Simulation summary

When a neutral Al vacancy (site 1 of 3) in Ag$_3$ZnAl$_6$ (P$\bar{3}$m1) (vs. pure elements, 40 atoms/cell) is calculated with DFT (PBEsol), the defect formation energy is 1.07 eV. We ran r2SCAN meta-GGA on a neutral Zr vacancy (6-fold site) in Zr$_3$Ge$_2$ (P4/mbm) (30-atom supercell) and found that its near-Fermi-level density of states (DOS, window half-width ≈ 0.4 eV) is 0.682 states/eV per atom. When a neutral O interstitial in Ag2IrF6 (P-31m) (27-atom cell) is calculated with DFT-LDA, the near-Fermi-level density of states (DOS, window half-width ≈ 0.4 eV) is 0.562 states/eV per atom, the spin polarization near E$_F$ is -24.81 %, the total spin moment m$_s$ of the cell is 4.074 μ_B and the largest local magnetic moment (spin contribution) is 0.736 μ_B. When TaW$_3$S$_3$Se$_5$ (P1) is calculated with rVV10, the near-Fermi-level density of states (DOS, window half-width ≈ 0.4 eV) is 0.330 states/eV per atom. When S-site As (site 4 of 4) in CdZn$_5$S$_4$Te$_2$ (P3m1) (substitution level 1/16) is calculated with r²SCAN+SOC (remark: doubtful: it includes the strain energy of another functional's geometry), the substitution energy is 2.28 eV. When Zn$_2$SnPbAs$_2$Sb$_2$ (C2) is calculated with DFT (PBEsol), the average volume per atom is 28.6 Å³/atom. We ran HSE06+D3(BJ) on V substituting for Te (site 1 of 3) in α-As2Te3 (C2/m) (5.56% V) and found that its total spin moment m$_s$ of the cell is 3 μ_B and its largest local magnetic moment (spin contribution) is 2.549 μ_B. When Ga$_8$As$_7$Sb (P3m1) is calculated with HSE06 hybrid DFT, the calculated widest DOS gap near the Fermi level E$_F$ is 0.498 eV and the calculated gap between the highest occupied and lowest unoccupied levels is 0.498 eV. When S-site Sb in a sheet of stannic sulfide (SnS$_2$) (substitution level 1/24) is calculated with HSEsol, the calculated widest DOS gap near the Fermi level E$_F$ is 0.917 eV, the calculated gap between the highest occupied and lowest unoccupied levels is 0.475 eV, the total spin moment m$_s$ of the cell is 1 μ_B and the largest local magnetic moment (spin contribution) is 0.234 μ_B. We ran r2SCAN meta-GGA on Ga-site Zn in cubic Mo$_4$GaSe$_8$ (substitution level 1/4) and found that its length of lattice vector a is 10.24 angstrom, its mean distance between the dopant and its 4 nearest neighbours is 2.420 angstrom and its change in cell volume per atom is -0.092 %. When a neutral Ni-on-Pt antisite defect in Hf$_3$Pt$_2$NiAl$_3$ (P31m) (vs. pure elements, 27 atoms/cell) is calculated with AM05 (remark: doubtful: it includes the strain energy of another functional's geometry), the defect formation energy is 1.29 eV. When a neutral Sr vacancy in SrTiPt$_2$Al (I$\bar{4}$m2) (25-atom supercell) is calculated with DFT (PBEsol), the near-Fermi-level density of states (DOS, window half-width ≈ 0.4 eV) is 0.904 states/eV per atom. We ran r2SCAN meta-GGA on Ir-site Pt in TaMoIr$_2$ (P4/mmm) (substitution level 1/16) and found that its substitution energy is -0.24 eV. We ran r2SCAN meta-GGA on TiCo$_8$ (I4/mmm) (remark: doubtful) and found that its near-Fermi-level density of states (DOS, window half-width ≈ 0.2 eV) is 0.712 states/eV per atom, its spin polarization near E$_F$ is -67.84 % and its largest local magnetic moment (spin contribution) is 1.778 μ_B. We ran AM05 on a neutral As-on-Al antisite (site 4 of 7) in Al7P6As (R3m) (56-atom cell) and found that its total spin moment m$_s$ of the cell is 0.000 μ_B and its largest local magnetic moment (spin contribution) is 0.000 μ_B. When Ba substituting for W in 2H-WS2 (P63/mmc) (1 in 8) is calculated with MACE-MPA-0+D3(BJ) (machine-learned potential), the substitution energy is 5.15 eV.